Relaxed structures from a DFT study of Zr substituting for Ir at the Σ5 (310)[001] symmetric tilt grain boundary in CsCl-type IrAl

They can include metastable forms and reference structures, such as a clean host or a free molecule. Learned potentials proposed many of the starting structures, and made any amorphous part.

A periodic cell (Al64Ir63Zr), relaxed in r2SCAN:
128
Lattice="11.9744 0 0 0 11.9744 0 0 0 11.9744" pbc="T T T"
Ir 2.999 3.006 0.004
Ir 5.974 2.988 0.004
Ir 8.95 3.008 0.004
Ir 11.962 2.974 0.004
Ir 2.981 5.981 0.004
Ir 5.975 5.982 0.004
Ir 8.969 5.983 0.004
Ir 11.962 5.982 0.004
Ir 3 8.956 0.004
Ir 5.975 8.976 0.004
Ir 8.95 8.958 0.004
Ir 11.962 8.99 0.004
Ir 2.97 11.969 0.004
Ir 5.975 11.969 0.004
Ir 8.98 11.969 0.005
Zr 11.962 11.969 0.004
Al 4.482 1.485 1.495
Al 7.468 1.485 1.494
Al 1.478 4.489 1.495
Al 4.482 4.49 1.502
Al 7.467 4.49 1.502
Al 10.472 4.489 1.494
Al 1.478 7.475 1.495
Al 4.483 7.473 1.502
Al 7.467 7.474 1.502
Al 10.471 7.475 1.495
Al 4.481 10.479 1.494
Al 7.468 10.478 1.495
Al 1.549 1.556 1.567
Al 10.4 1.557 1.568
Al 1.551 10.406 1.569
Al 10.401 10.407 1.568
Ir 2.996 3.002 3.013
Ir 5.975 2.989 2.999
Ir 8.954 3.003 3.013
Ir 11.962 3.007 3.017
Ir 2.982 5.982 2.999
Ir 5.975 5.982 3.001
Ir 8.967 5.982 2.999
Ir 11.962 5.982 2.998
Ir 2.997 8.961 3.013
Ir 5.975 8.975 2.999
Ir 8.954 8.962 3.013
Ir 11.962 8.956 3.017
Ir 3.001 11.969 3.017
Ir 5.975 11.969 2.997
Ir 8.95 11.969 3.017
Ir 11.963 11.969 2.989
Al 1.478 1.485 4.498
Al 4.483 1.492 4.5
Al 7.466 1.493 4.5
Al 10.472 1.485 4.498
Al 1.485 4.49 4.5
Al 4.482 4.489 4.499
Al 7.467 4.49 4.499
Al 10.464 4.49 4.499
Al 1.486 7.474 4.5
Al 4.482 7.474 4.499
Al 7.467 7.475 4.499
Al 10.465 7.474 4.5
Al 1.478 10.478 4.498
Al 4.483 10.471 4.5
Al 7.466 10.471 4.5
Al 10.472 10.479 4.498
Ir 2.982 2.989 5.992
Ir 5.975 2.991 5.991
Ir 8.968 2.989 5.991
Ir 11.962 2.988 5.991
Ir 2.984 5.982 5.992
Ir 5.975 5.982 5.992
Ir 8.966 5.982 5.991
Ir 11.962 5.982 5.992
Ir 2.982 8.975 5.992
Ir 5.975 8.973 5.992
Ir 8.968 8.975 5.991
Ir 11.962 8.976 5.992
Ir 2.98 11.969 5.992
Ir 5.975 11.969 5.992
Ir 8.969 11.969 5.991
Ir 11.962 11.969 5.992
Al 1.478 1.485 7.485
Al 4.483 1.493 7.483
Al 7.466 1.493 7.483
Al 10.472 1.485 7.485
Al 1.485 4.49 7.484
Al 4.482 4.489 7.484
Al 7.467 4.49 7.484
Al 10.464 4.491 7.484
Al 1.485 7.474 7.484
Al 4.482 7.475 7.484
Al 7.467 7.475 7.484
Al 10.464 7.474 7.484
Al 1.478 10.479 7.485
Al 4.483 10.471 7.483
Al 7.466 10.472 7.483
Al 10.472 10.479 7.485
Ir 2.996 3.002 8.97
Ir 5.974 2.989 8.984
Ir 8.953 3.003 8.97
Ir 11.962 3.008 8.966
Ir 2.982 5.982 8.984
Ir 5.975 5.982 8.982
Ir 8.967 5.982 8.984
Ir 11.962 5.983 8.985
Ir 2.996 8.961 8.97
Ir 5.975 8.975 8.984
Ir 8.954 8.962 8.97
Ir 11.962 8.957 8.966
Ir 3 11.969 8.966
Ir 5.974 11.97 8.986
Ir 8.949 11.969 8.966
Ir 11.961 11.969 8.995
Al 1.549 1.556 10.416
Al 10.398 1.559 10.414
Al 1.55 10.407 10.416
Al 10.4 10.407 10.416
Al 4.482 1.485 10.488
Al 7.468 1.485 10.488
Al 1.478 4.489 10.488
Al 4.482 4.49 10.481
Al 7.467 4.49 10.481
Al 10.472 4.49 10.488
Al 1.478 7.475 10.488
Al 4.483 7.474 10.481
Al 7.467 7.474 10.481
Al 10.471 7.475 10.488
Al 4.482 10.479 10.489
Al 7.468 10.479 10.488

A periodic cell (Al64Ir63Zr, net moment 2.2 μB), relaxed in r2SCAN:
128
Lattice="11.9744 0 0 0 11.9744 0 0 0 11.9744" pbc="T T T"
Ir 2.999 3.006 0.004
Ir 5.974 2.991 0.004
Ir 8.95 3.008 0.004
Ir 11.962 2.998 0.004
Ir 2.984 5.981 0.004
Ir 5.975 5.982 0.004
Ir 8.965 5.983 0.004
Ir 11.962 5.982 0.004
Ir 3 8.956 0.004
Ir 5.975 8.973 0.004
Ir 8.95 8.958 0.004
Ir 11.962 8.966 0.005
Ir 2.99 11.969 0.005
Ir 5.975 11.969 0.004
Ir 8.96 11.97 0.004
Zr 11.962 11.969 0.004
Al 4.481 1.485 1.494
Al 7.469 1.485 1.494
Al 1.478 4.489 1.495
Al 4.481 4.489 1.502
Al 7.468 4.489 1.502
Al 10.472 4.49 1.494
Al 1.478 7.474 1.495
Al 4.482 7.474 1.502
Al 7.468 7.475 1.502
Al 10.472 7.474 1.495
Al 4.481 10.479 1.494
Al 7.469 10.479 1.494
Al 1.539 1.548 1.554
Al 10.411 1.548 1.554
Al 1.541 10.413 1.557
Al 10.412 10.416 1.555
Ir 2.994 3 3.01
Ir 5.975 2.988 2.998
Ir 8.956 3 3.01
Ir 11.962 3.007 3.016
Ir 2.982 5.981 2.999
Ir 5.975 5.982 3.001
Ir 8.968 5.982 2.999
Ir 11.962 5.982 3.001
Ir 2.994 8.963 3.011
Ir 5.975 8.975 2.998
Ir 8.957 8.964 3.01
Ir 11.962 8.956 3.017
Ir 3 11.969 3.016
Ir 5.975 11.969 2.999
Ir 8.951 11.969 3.015
Ir 11.963 11.969 3.006
Al 1.478 1.485 4.497
Al 4.482 1.492 4.498
Al 7.468 1.492 4.498
Al 10.473 1.485 4.497
Al 1.485 4.489 4.498
Al 4.481 4.488 4.498
Al 7.468 4.488 4.498
Al 10.464 4.489 4.498
Al 1.486 7.475 4.498
Al 4.481 7.475 4.498
Al 7.468 7.476 4.498
Al 10.465 7.475 4.498
Al 1.478 10.479 4.497
Al 4.482 10.472 4.498
Al 7.468 10.472 4.498
Al 10.473 10.479 4.497
Ir 2.981 2.988 5.992
Ir 5.975 2.99 5.991
Ir 8.968 2.989 5.991
Ir 11.962 2.991 5.991
Ir 2.984 5.982 5.992
Ir 5.975 5.982 5.992
Ir 8.966 5.982 5.991
Ir 11.962 5.982 5.992
Ir 2.982 8.975 5.992
Ir 5.975 8.974 5.992
Ir 8.968 8.976 5.991
Ir 11.962 8.973 5.992
Ir 2.982 11.969 5.992
Ir 5.975 11.969 5.991
Ir 8.967 11.969 5.991
Ir 11.962 11.969 5.991
Al 1.477 1.485 7.486
Al 4.481 1.492 7.485
Al 7.468 1.493 7.485
Al 10.472 1.485 7.486
Al 1.485 4.489 7.485
Al 4.481 4.488 7.485
Al 7.468 4.489 7.485
Al 10.464 4.489 7.485
Al 1.485 7.475 7.485
Al 4.481 7.476 7.485
Al 7.468 7.476 7.485
Al 10.464 7.475 7.485
Al 1.477 10.479 7.486
Al 4.482 10.472 7.485
Al 7.468 10.472 7.485
Al 10.472 10.479 7.486
Ir 2.993 3 8.973
Ir 5.974 2.989 8.985
Ir 8.955 3.001 8.972
Ir 11.962 3.008 8.966
Ir 2.982 5.982 8.984
Ir 5.975 5.982 8.982
Ir 8.967 5.983 8.984
Ir 11.962 5.983 8.982
Ir 2.994 8.964 8.973
Ir 5.975 8.976 8.985
Ir 8.956 8.964 8.973
Ir 11.962 8.957 8.967
Ir 2.998 11.969 8.968
Ir 5.974 11.97 8.984
Ir 8.95 11.969 8.967
Ir 11.961 11.97 8.977
Al 1.538 1.548 10.429
Al 10.409 1.551 10.425
Al 1.538 10.416 10.429
Al 10.411 10.416 10.428
Al 4.481 1.485 10.489
Al 7.468 1.485 10.489
Al 1.478 4.49 10.488
Al 4.481 4.489 10.481
Al 7.468 4.49 10.481
Al 10.472 4.49 10.488
Al 1.478 7.474 10.489
Al 4.482 7.475 10.481
Al 7.468 7.475 10.481
Al 10.471 7.475 10.488
Al 4.481 10.479 10.489
Al 7.469 10.479 10.489

A periodic cell (Al78Ir77Zr), relaxed in r2SCAN with the first 24 atoms held:
156
Lattice="8.9808 0 0 0 9.4666 0 0 0 25.6128" pbc="T T T"
Al 1.497 4.186 0
Al 4.49 4.186 0
Al 7.484 4.186 0
Ir 0 9.082 0
Ir 2.994 9.082 0
Ir 5.987 9.082 0
Al 1.497 1.358 1.299
Al 4.49 1.358 1.299
Al 7.484 1.358 1.299
Ir 0 6.044 1.29
Ir 2.994 6.044 1.29
Ir 5.987 6.044 1.29
Al 1.497 7.976 1.957
Al 4.49 7.976 1.957
Al 7.484 7.976 1.957
Al 1.497 7.976 23.656
Al 4.49 7.976 23.656
Al 7.484 7.976 23.656
Al 1.497 1.358 24.313
Al 4.49 1.358 24.313
Al 7.484 1.358 24.313
Ir 0 6.044 24.323
Ir 2.994 6.044 24.323
Ir 5.987 6.044 24.323
Ir 0.002 3.261 2.082
Ir 2.995 3.26 2.083
Ir 5.989 3.26 2.083
Ir 0 0.392 3.07
Ir 2.994 0.391 3.072
Ir 5.987 0.391 3.072
Al 1.496 5.179 3.074
Al 4.491 5.179 3.073
Al 7.485 5.179 3.073
Al 1.496 2.36 3.981
Al 4.491 2.359 3.981
Al 7.486 2.36 3.981
Ir 0 7.089 4.036
Ir 2.994 7.089 4.038
Ir 5.987 7.089 4.038
Ir 0 4.245 4.973
Ir 2.993 4.246 4.971
Ir 5.988 4.246 4.971
Al 1.495 8.952 4.971
Al 4.491 8.952 4.973
Al 7.486 8.952 4.971
Ir 0 1.409 5.875
Ir 2.994 1.407 5.878
Ir 5.987 1.407 5.879
Al 1.496 6.158 5.902
Al 4.491 6.158 5.903
Al 7.486 6.158 5.902
Al 4.491 3.322 6.841
Al 1.502 3.315 6.852
Al 7.481 3.315 6.852
Ir 2.994 8.049 6.882
Ir 5.988 8.049 6.882
Ir 0.001 8.051 6.879
Al 1.492 0.497 7.792
Al 4.491 0.498 7.789
Al 7.491 0.497 7.792
Ir 0.001 5.226 7.792
Ir 2.992 5.219 7.793
Ir 5.99 5.219 7.794
Ir 0.001 2.397 8.684
Ir 3.011 2.385 8.704
Ir 5.971 2.385 8.705
Al 1.485 7.104 8.801
Al 4.491 7.08 8.794
Al 7.497 7.104 8.801
Al 1.49 4.304 9.715
Al 4.491 4.282 9.716
Al 7.493 4.304 9.715
Ir 3.012 9.046 9.681
Ir 5.969 9.047 9.68
Ir 0.001 9.081 9.711
Al 1.593 1.51 10.613
Al 7.391 1.51 10.613
Ir -0.001 6.21 10.727
Ir 2.999 6.192 10.702
Ir 5.983 6.192 10.703
Al 4.492 1.466 10.87
Ir 0.002 3.307 11.455
Ir 2.993 3.408 11.51
Ir 5.99 3.407 11.51
Al 1.511 8.096 11.5
Al 4.492 8.112 11.51
Al 7.472 8.096 11.5
Ir 2.965 0.383 12.804
Ir 6.022 0.382 12.806
Zr 0.001 0.848 12.807
Al 1.427 5.193 12.808
Al 7.557 5.193 12.807
Al 4.492 5.269 12.807
Ir 2.994 3.413 14.105
Ir 5.989 3.413 14.105
Al 1.512 8.098 14.114
Al 4.491 8.114 14.105
Al 7.471 8.098 14.114
Ir 0.001 3.312 14.159
Al 4.492 1.469 14.738
Ir 0 6.214 14.887
Ir 2.999 6.197 14.913
Ir 5.982 6.197 14.912
Al 1.593 1.515 15
Al 7.39 1.514 15
Al 1.489 4.308 15.899
Al 4.491 4.286 15.899
Al 7.494 4.309 15.9
Ir 0.002 9.086 15.902
Ir 3.013 9.052 15.933
Ir 5.97 9.052 15.933
Al 1.485 7.107 16.812
Al 4.491 7.083 16.82
Al 7.497 7.107 16.812
Ir 0.001 2.401 16.929
Ir 3.012 2.389 16.909
Ir 5.971 2.389 16.909
Al 1.492 0.5 17.821
Al 4.491 0.501 17.824
Al 7.491 0.5 17.821
Ir 0.001 5.229 17.823
Ir 2.993 5.222 17.821
Ir 5.99 5.222 17.82
Ir 0 8.053 18.734
Ir 2.994 8.052 18.731
Ir 5.988 8.052 18.731
Al 1.502 3.318 18.761
Al 4.491 3.325 18.772
Al 7.48 3.318 18.761
Ir 0 1.41 19.737
Ir 2.994 1.408 19.735
Ir 5.987 1.409 19.735
Al 1.496 6.16 19.711
Al 4.491 6.159 19.71
Al 7.486 6.16 19.711
Ir 0 4.246 20.64
Ir 2.993 4.247 20.643
Ir 5.988 4.247 20.642
Al 1.495 8.953 20.642
Al 4.491 8.953 20.64
Al 7.486 8.954 20.642
Al 1.496 2.361 21.632
Al 4.491 2.361 21.632
Al 7.486 2.361 21.632
Ir 0 7.09 21.577
Ir 2.994 7.09 21.574
Ir 5.987 7.09 21.575
Ir 0 0.392 22.542
Ir 2.994 0.391 22.54
Ir 5.987 0.391 22.541
Al 1.496 5.179 22.54
Al 4.491 5.179 22.539
Al 7.485 5.179 22.54
Ir 0 3.26 23.531
Ir 2.994 3.26 23.53
Ir 5.988 3.26 23.53

A periodic cell (Al78Ir77Zr), relaxed in r2SCAN with the first 24 atoms held:
156
Lattice="8.9808 0 0 0 9.4666 0 0 0 25.6128" pbc="T T T"
Al 1.497 4.186 0
Al 4.49 4.186 0
Al 7.484 4.186 0
Ir 0 9.082 0
Ir 2.994 9.082 0
Ir 5.987 9.082 0
Al 1.497 1.358 1.299
Al 4.49 1.358 1.299
Al 7.484 1.358 1.299
Ir 0 6.044 1.29
Ir 2.994 6.044 1.29
Ir 5.987 6.044 1.29
Al 1.497 7.976 1.957
Al 4.49 7.976 1.957
Al 7.484 7.976 1.957
Al 1.497 7.976 23.656
Al 4.49 7.976 23.656
Al 7.484 7.976 23.656
Al 1.497 1.358 24.313
Al 4.49 1.358 24.313
Al 7.484 1.358 24.313
Ir 0 6.044 24.323
Ir 2.994 6.044 24.323
Ir 5.987 6.044 24.323
Ir 0.002 3.25 2.091
Ir 2.996 3.25 2.088
Ir 5.989 3.25 2.089
Ir 0.001 0.37 3.07
Ir 2.994 0.374 3.075
Ir 5.988 0.374 3.075
Al 1.496 5.157 3.072
Al 4.491 5.157 3.071
Al 7.486 5.157 3.072
Al 1.496 2.33 3.985
Al 4.491 2.33 3.985
Al 7.486 2.33 3.985
Ir 0 7.056 4.04
Ir 2.993 7.057 4.035
Ir 5.988 7.057 4.035
Ir 0 4.202 4.987
Ir 2.992 4.202 4.978
Ir 5.989 4.202 4.979
Al 1.496 8.911 4.968
Al 4.491 8.912 4.968
Al 7.485 8.911 4.968
Ir 0 1.358 5.886
Ir 2.991 1.359 5.886
Ir 5.991 1.359 5.886
Al 1.499 6.109 5.897
Al 4.491 6.109 5.889
Al 7.483 6.109 5.897
Al 1.489 3.24 6.872
Al 4.491 3.25 6.855
Al 7.493 3.24 6.872
Ir 0.001 7.992 6.881
Ir 2.994 7.986 6.87
Ir 5.989 7.986 6.87
Al 1.491 0.437 7.791
Al 4.491 0.434 7.778
Al 7.492 0.437 7.791
Ir 2.999 5.15 7.791
Ir 0 5.158 7.794
Ir 5.982 5.15 7.792
Ir 3.005 2.3 8.725
Ir 5.977 2.3 8.725
Ir 0.001 2.309 8.806
Al 1.495 7.017 8.796
Al 4.49 6.995 8.782
Al 7.486 7.017 8.795
Al 1.51 4.241 9.659
Al 4.49 4.195 9.74
Al 7.471 4.241 9.659
Ir 0 8.95 9.682
Ir 3.019 8.944 9.659
Ir 5.963 8.945 9.659
Al 1.617 1.273 10.685
Al 7.365 1.272 10.686
Ir 8.978 6.049 10.731
Ir 3.004 6.118 10.726
Ir 5.974 6.118 10.726
Al 4.491 1.443 10.824
Ir 2.884 3.33 11.491
Ir 6.097 3.329 11.49
Al 1.521 8.021 11.493
Al 7.461 8.021 11.493
Al 4.491 8.069 11.515
Zr 0 3.185 11.883
Ir 0.003 0.277 12.65
Ir 2.998 0.421 12.771
Ir 5.986 0.418 12.77
Al 4.493 5.261 12.825
Al 1.566 5.454 12.907
Al 7.419 5.455 12.907
Ir 2.965 3.511 14.104
Ir 6.02 3.511 14.104
Al 1.519 8.195 14.121
Al 4.492 8.213 14.125
Al 7.466 8.196 14.121
Ir 0.002 3.67 14.254
Al 1.448 1.565 14.693
Al 4.493 1.57 14.732
Al 7.535 1.565 14.694
Ir 3.008 6.309 14.94
Ir 5.976 6.309 14.94
Ir 0.002 6.348 14.983
Al 4.492 4.365 15.902
Ir 0.002 9.187 15.89
Ir 2.993 9.169 15.912
Ir 5.991 9.169 15.913
Al 1.563 4.415 15.991
Al 7.421 4.415 15.99
Al 1.505 7.208 16.839
Al 4.492 7.21 16.838
Al 7.479 7.209 16.839
Ir 0.002 2.458 16.877
Ir 2.997 2.454 16.862
Ir 5.986 2.454 16.861
Al 1.492 0.584 17.804
Al 4.492 0.58 17.808
Al 7.491 0.585 17.804
Ir 0.001 5.299 17.831
Ir 3.011 5.306 17.84
Ir 5.973 5.306 17.839
Al 1.498 3.365 18.736
Al 4.491 3.362 18.732
Al 7.485 3.365 18.736
Ir 0.001 8.123 18.735
Ir 2.994 8.124 18.739
Ir 5.989 8.124 18.74
Ir 0.001 1.459 19.733
Ir 2.993 1.462 19.72
Ir 5.989 1.462 19.719
Al 1.496 6.21 19.717
Al 4.491 6.218 19.731
Al 7.486 6.211 19.718
Ir 0 4.285 20.63
Ir 2.994 4.284 20.631
Ir 5.987 4.285 20.631
Al 1.495 9.003 20.643
Al 4.491 9.004 20.643
Al 7.486 9.003 20.643
Al 1.497 2.393 21.627
Al 4.491 2.392 21.623
Al 7.484 2.393 21.627
Ir 0 7.123 21.58
Ir 2.992 7.125 21.58
Ir 5.989 7.125 21.58
Ir 0 0.411 22.542
Ir 2.994 0.415 22.537
Ir 5.987 0.415 22.537
Al 1.496 5.194 22.531
Al 4.49 5.197 22.532
Al 7.485 5.194 22.531
Ir 0 3.27 23.529
Ir 2.995 3.271 23.528
Ir 5.986 3.271 23.528

A periodic cell (Al78Ir77Zr), relaxed in r2SCAN with the first 24 atoms held:
156
Lattice="8.9808 0 0 0 9.4666 0 0 0 25.6128" pbc="T T T"
Al 1.497 4.186 0
Al 4.49 4.186 0
Al 7.484 4.186 0
Ir 0 9.082 0
Ir 2.994 9.082 0
Ir 5.987 9.082 0
Al 1.497 1.358 1.299
Al 4.49 1.358 1.299
Al 7.484 1.358 1.299
Ir 0 6.044 1.29
Ir 2.994 6.044 1.29
Ir 5.987 6.044 1.29
Al 1.497 7.976 1.957
Al 4.49 7.976 1.957
Al 7.484 7.976 1.957
Al 1.497 7.976 23.656
Al 4.49 7.976 23.656
Al 7.484 7.976 23.656
Al 1.497 1.358 24.313
Al 4.49 1.358 24.313
Al 7.484 1.358 24.313
Ir 0 6.044 24.323
Ir 2.994 6.044 24.323
Ir 5.987 6.044 24.323
Ir 0.001 3.268 2.09
Ir 2.993 3.268 2.088
Ir 5.991 3.268 2.089
Ir 0 0.407 3.081
Ir 2.992 0.407 3.074
Ir 5.989 0.407 3.074
Al 1.497 5.189 3.083
Al 4.491 5.188 3.082
Al 7.484 5.189 3.083
Al 1.496 2.38 3.988
Al 4.491 2.38 3.988
Al 7.487 2.38 3.988
Ir 0 7.105 4.041
Ir 2.99 7.103 4.025
Ir 5.992 7.103 4.024
Ir 0.001 4.267 5.002
Ir 2.991 4.267 4.989
Ir 5.99 4.266 4.99
Al 1.497 8.977 4.971
Al 4.491 8.975 4.959
Al 7.484 8.977 4.971
Ir 0.001 1.445 5.903
Ir 2.987 1.442 5.882
Ir 5.996 1.441 5.882
Al 1.493 6.18 5.912
Al 4.491 6.187 5.887
Al 7.489 6.18 5.912
Ir 2.992 8.07 6.842
Ir 5.991 8.069 6.842
Al 1.495 3.345 6.894
Al 4.491 3.336 6.878
Al 7.488 3.346 6.894
Ir 0.001 8.092 6.88
Al 4.492 0.544 7.734
Al 1.479 0.545 7.807
Al 7.503 0.544 7.807
Ir 0.001 5.284 7.85
Ir 3.012 5.26 7.799
Ir 5.97 5.26 7.8
Ir 3.006 2.406 8.74
Ir 5.977 2.406 8.741
Ir 0 2.428 8.785
Al 4.491 7.124 8.803
Al 1.51 7.166 8.787
Al 7.472 7.165 8.79
Ir 3.034 9.108 9.589
Ir 5.949 9.108 9.59
Al 1.575 4.301 9.671
Al 7.407 4.303 9.672
Al 4.491 4.358 9.748
Ir 0.001 9.088 9.74
Ir 2.944 6.289 10.739
Ir 6.034 6.287 10.739
Al 1.496 1.536 10.848
Al 7.486 1.534 10.848
Al 4.491 1.469 10.873
Zr 0.005 6.233 11.079
Ir 3.009 3.411 11.517
Ir 5.973 3.411 11.517
Ir -0.001 3.608 11.508
Al 4.492 8.23 11.499
Al 1.743 8.409 11.522
Al 7.242 8.405 11.522
Al 4.492 5.263 12.827
Ir 0.002 0.359 12.875
Ir 3.024 0.525 13.022
Ir 5.963 0.527 13.02
Al 1.718 5.126 13.032
Al 7.265 5.128 13.03
Ir 0.001 3.331 14.1
Al 1.526 8.037 14.063
Al 7.459 8.037 14.063
Al 4.492 8.093 14.101
Ir 3.029 3.328 14.168
Ir 5.954 3.329 14.168
Al 1.478 1.439 14.844
Al 7.505 1.439 14.844
Ir 0.002 6.136 14.835
Al 4.493 1.427 14.944
Ir 3.026 6.171 14.97
Ir 5.958 6.171 14.969
Al 1.503 4.24 15.898
Al 4.492 4.248 15.949
Al 7.48 4.24 15.898
Ir 0.002 8.995 15.888
Ir 2.987 9.003 15.938
Ir 5.997 9.003 15.938
Al 1.489 7.06 16.812
Al 7.494 7.06 16.812
Ir 0.001 2.335 16.881
Ir 2.989 2.334 16.912
Ir 5.994 2.334 16.912
Al 4.492 7.081 16.865
Al 1.492 0.462 17.808
Al 4.492 0.464 17.824
Al 7.491 0.462 17.809
Ir 0.001 5.191 17.786
Ir 2.989 5.187 17.831
Ir 5.995 5.187 17.832
Ir 0.001 8.021 18.722
Ir 2.988 8.024 18.738
Ir 5.994 8.025 18.738
Al 1.496 3.281 18.752
Al 4.491 3.279 18.76
Al 7.487 3.281 18.753
Ir 0.001 1.384 19.723
Ir 2.991 1.382 19.734
Ir 5.991 1.382 19.734
Al 1.496 6.133 19.71
Al 4.491 6.133 19.716
Al 7.486 6.133 19.71
Ir 0 4.228 20.623
Ir 2.992 4.224 20.639
Ir 5.989 4.223 20.64
Al 1.496 8.935 20.643
Al 4.491 8.934 20.643
Al 7.486 8.935 20.643
Al 1.497 2.345 21.627
Al 4.491 2.344 21.628
Al 7.484 2.346 21.628
Ir 0 7.074 21.57
Ir 2.992 7.074 21.573
Ir 5.988 7.074 21.573
Ir 0 0.383 22.537
Ir 2.993 0.382 22.541
Ir 5.988 0.381 22.541
Al 1.498 5.169 22.539
Al 4.49 5.17 22.54
Al 7.484 5.169 22.539
Ir 0 3.255 23.522
Ir 2.993 3.255 23.525
Ir 5.987 3.255 23.526

A periodic cell (Al78Ir77Zr), relaxed in r2SCAN with the first 24 atoms held:
156
Lattice="8.9808 0 0 0 9.4666 0 0 0 25.6128" pbc="T T T"
Al 1.497 4.186 0
Al 4.49 4.186 0
Al 7.484 4.186 0
Ir 0 9.082 0
Ir 2.994 9.082 0
Ir 5.987 9.082 0
Al 1.497 1.358 1.299
Al 4.49 1.358 1.299
Al 7.484 1.358 1.299
Ir 0 6.044 1.29
Ir 2.994 6.044 1.29
Ir 5.987 6.044 1.29
Al 1.497 7.976 1.957
Al 4.49 7.976 1.957
Al 7.484 7.976 1.957
Al 1.497 7.976 23.656
Al 4.49 7.976 23.656
Al 7.484 7.976 23.656
Al 1.497 1.358 24.313
Al 4.49 1.358 24.313
Al 7.484 1.358 24.313
Ir 0 6.044 24.323
Ir 2.994 6.044 24.323
Ir 5.987 6.044 24.323
Ir 0.001 3.266 2.083
Ir 2.993 3.266 2.079
Ir 5.99 3.266 2.08
Ir 0 0.4 3.075
Ir 2.993 0.399 3.069
Ir 5.988 0.399 3.069
Al 1.496 5.182 3.082
Al 4.49 5.183 3.081
Al 7.485 5.182 3.081
Al 1.496 2.376 3.98
Al 4.491 2.385 3.963
Al 7.486 2.377 3.98
Ir 0 7.099 4.032
Ir 2.993 7.095 4.032
Ir 5.988 7.095 4.033
Ir 0 4.258 4.989
Ir 2.992 4.253 4.986
Ir 5.989 4.253 4.986
Al 1.491 8.956 4.97
Al 4.49 8.958 4.959
Al 7.49 8.956 4.97
Ir 0 1.439 5.871
Ir 3.014 1.434 5.86
Ir 5.968 1.434 5.86
Al 1.488 6.178 5.903
Al 4.49 6.154 5.896
Al 7.493 6.178 5.903
Al 1.49 3.326 6.899
Al 4.491 3.315 6.897
Al 7.492 3.326 6.899
Ir 3.015 8.05 6.86
Ir 5.967 8.05 6.86
Ir 0 8.086 6.909
Al 1.596 0.539 7.678
Al 7.385 0.538 7.678
Al 4.491 0.521 7.822
Ir 0 5.247 7.8
Ir 2.993 5.233 7.8
Ir 5.989 5.234 7.8
Ir 0.001 2.302 8.753
Ir 2.995 2.397 8.77
Ir 5.986 2.398 8.77
Al 1.52 7.087 8.793
Al 4.49 7.142 8.81
Al 7.461 7.088 8.793
Al 1.481 4.308 9.726
Al 4.491 4.327 9.685
Al 7.501 4.308 9.726
Ir 2.948 9.079 9.674
Ir 6.032 9.079 9.676
Zr 0.002 9.308 9.751
Ir 3.01 6.244 10.719
Ir 5.97 6.245 10.719
Ir -0.001 6.256 10.717
Al 4.492 1.48 10.881
Al 1.695 1.539 11.127
Al 7.288 1.539 11.126
Ir 0.001 3.397 11.5
Ir 3.039 3.508 11.528
Ir 5.944 3.509 11.528
Al 4.49 8.208 11.5
Al 1.611 8.106 11.61
Al 7.372 8.106 11.609
Al 1.483 5.259 12.812
Al 7.501 5.259 12.812
Ir 0.003 0.369 12.853
Al 4.493 5.313 12.853
Ir 3.032 0.413 13.029
Ir 5.955 0.413 13.029
Ir 0.001 3.385 14.113
Ir 2.996 3.403 14.127
Ir 5.988 3.403 14.127
Al 4.492 8.069 14.147
Al 1.496 8.1 14.173
Al 7.488 8.099 14.173
Al 1.498 1.482 14.841
Al 7.486 1.482 14.841
Al 4.492 1.497 14.883
Ir 0.001 6.179 14.916
Ir 2.994 6.182 14.934
Ir 5.988 6.182 14.933
Al 1.495 4.271 15.909
Al 4.492 4.272 15.915
Al 7.488 4.272 15.909
Ir 0.002 9.057 15.942
Ir 2.998 9.041 15.959
Ir 5.986 9.041 15.959
Al 1.495 7.084 16.836
Al 4.492 7.083 16.837
Al 7.487 7.083 16.836
Ir 0.001 2.368 16.892
Ir 2.992 2.364 16.9
Ir 5.992 2.364 16.899
Al 1.498 0.494 17.83
Al 4.492 0.494 17.834
Al 7.485 0.494 17.83
Ir 0.001 5.208 17.822
Ir 2.993 5.207 17.827
Ir 5.99 5.207 17.827
Ir 0.001 8.043 18.737
Ir 2.994 8.041 18.743
Ir 5.988 8.041 18.743
Al 1.496 3.301 18.755
Al 4.491 3.301 18.755
Al 7.486 3.301 18.755
Ir 0.001 1.4 19.735
Ir 2.994 1.401 19.738
Ir 5.988 1.401 19.738
Al 1.497 6.148 19.715
Al 4.491 6.147 19.716
Al 7.485 6.147 19.715
Ir 0 4.236 20.639
Ir 2.994 4.236 20.64
Ir 5.987 4.236 20.64
Al 1.497 8.946 20.646
Al 4.491 8.946 20.647
Al 7.484 8.946 20.646
Al 1.497 2.356 21.633
Al 4.491 2.356 21.633
Al 7.485 2.357 21.633
Ir 0 7.083 21.576
Ir 2.994 7.083 21.577
Ir 5.987 7.083 21.577
Ir 0 0.389 22.542
Ir 2.994 0.388 22.542
Ir 5.987 0.388 22.543
Al 1.497 5.175 22.54
Al 4.491 5.174 22.539
Al 7.484 5.174 22.54
Ir 0.001 3.258 23.53
Ir 2.994 3.258 23.529
Ir 5.988 3.258 23.53
